Computed values

ωB97X-D3(BJ) gives gaseous TeCl⁻ (singlet, anion of: tellurium monochloride) a Te–Cl separation of 2.425 angstrom.
ωB97X-D3(BJ) predicts that gaseous TeCl(NEtMe)⁻ (doublet, anion of: chloro(ethylmethylamido)tellurium) has a Te–Cl separation of 2.798 angstrom, a Te–N separation of 2.066 angstrom and an angle between the Te–Cl and Te–N bonds of 168 deg.
PBE0-D3(BJ) gives gaseous TeCl(OtBu) a Te-Cl bond distance, center to ligand of 2.341 angstrom, a Te-O bond distance, center to ligand of 1.932 angstrom, an intrinsic atomic orbital (IAO) charge of the central Te atom of 0.71 e and a net Bader charge on the Te center of 1.01 e.
ωB97X-D3(BJ) gives gaseous TeCl(NHMe) (name: chloro(methylamido)tellurium) a Te–Cl separation of 2.355 angstrom, a Te–N separation of 1.960 angstrom and an angle between the Te–Cl and Te–N bonds of 101 deg.
ωB97X-D3(BJ) gives gaseous TeCl(OiPr) (name: chloro(isopropoxo)tellurium) a Te–Cl separation of 2.327 angstrom, a Te–O separation of 1.923 angstrom and an angle between the Te–Cl and Te–O bonds of 97 deg.
ωB97X-D3(BJ) gives gaseous TeCl2 (name: tellurium dichloride) a center-to-ligand Te-Cl separation of 2.308 angstrom and an angle Cl-Te-Cl of 98 deg.